Ru2Al3 [I4/mmm], germanium on the aluminum site (Ge_Al) (next to 9 Al and 5 Ru), 1 in 15; DFT (LDA) (remark: doubtful: it includes the strain energy of another functional's geometry); ΔE_sub 0.43 eV
GaS [R-3m], neutral gallium vacancy (V_Ga), under +2.4% of biaxial strain in the (0001) plane, 52-atom cell, S-rich; PBE+D3(BJ); ΔE_f 1.11 eV
(001)-oriented TiSe surface [Pnma], 9.4 Å film; PET-OMAD-S (machine-learned potential); specific surface energy 1.03 J/m²
PtAuIn4 [R-3m]; MACE-MPA-0 (machine-learned potential) (remark: without LO-TO splitting); highest phonon wavenumber at q = 0 (without LO–TO splitting) 132 cm⁻¹